- WAl₅ (space group No. 182): r²SCAN (remark: not checked against measurements) share of the projected density of states at the Fermi level (Al s orbitals) 12 %, share of the projected density of states at the Fermi level (Al p orbitals) 42 %, share of the projected density of states at the Fermi level (Al d orbitals) 4 %, share of the projected density of states at the Fermi level (W p orbitals) 1 %, share of the projected density of states at the Fermi level (W d orbitals) 41 %
- one Co atom on free-standing monolayer 1H-MoSe2 with one Se vacancy in the upper face, where it lands from below: r²SCAN+rVV10 (remark: this method missed its lab check) height above the sheet's mid-plane -2.70 Å
- iridium monosilicide (space group No. 62), 0.2 at.% Si-rich: r²SCAN + dilute-defect thermodynamics (remark: this method missed its lab check on diffusion in compounds; the perfect crystal would probably distort at 0 K; the crystal distorts easily, so it may depend on the cell; may not be converged with the cell's size) effective activation energy at 300 °C of diffusion by the Si interstitial, formation plus migration (along c) 2.02 eV
- 6-atom Pd cluster on CH₃-terminated Si(111), with one CH₃ per top-layer Si atom, most stable structure located, not reacted with the substrate: r²SCAN+rVV10 (remark: this method missed its lab check; may include a change of the surface itself; an atom lies within the surface; rests on an intact structure that is metastable against reacting with the surface) binding energy per atom against free atoms (positive if bound) 2.52 eV, energy to split into adsorbed clusters of 3 and 3 atoms 3.22 eV
- gas-phase reaction BCl3(OH2) → BCl3 + H2O: PBE0-D3(BJ) (remark: this method missed its lab check) bond dissociation enthalpy at 298 K 25.6 kJ/mol, reaction entropy at 298 K and 1 bar 131 J/(mol K)
- bare CoSi2(111), ending in a Si-Co-Si trilayer, N atom (bonded to H and 2 C) of intact adsorbed pyrrole, coverage 0.91 per nm²: PBEsol ΔSCF on r²SCAN+rVV10 geometries (remark: not checked against measurements) core-level N 1s binding-energy shift (relative to N bonded to H and 2 C in gaseous pyrrole, after adding the adsorbate-free surface's work function) -1.11 eV
- 4H-carborundum, defect pair of a B substitutional on C and a N substitutional on C (B(C)–N(C)), 4H polytype, charge +1, spin 1/2, on the hexagonal site of C and the quasi-cubic site of C, about C1 symmetry, nucleus: Si with 3 C at 1.87 to 1.91 Å and 1 B at 1.98 Å, 1.98 Å from the atom with the most spin: r²SCAN on HSE06 geometries net spin on the atom (in its Voronoi cell) 0.042 electrons
- the gas-phase dissociative ionization e⁻ + SnMe(OH) → SnMe + OH⁺ + 2 e⁻: PBE0-D3(BJ)//ωB97X-D3(BJ) (remark: not checked against measurements) thermochemical threshold energy at 0 K 16.77 eV